DFT results

[PBE] Ag2Cs5F8 (space group Immm): heat of formation = -2.12 eV atom⁻¹
[r²SCAN+rVV10] KSbSe2 (space group C2/c): mass density = 4.12 g/cm^3, E_compound − E_competing phases = -15 meV per atom, cohesive energy of the solid = 3.09 eV atom⁻¹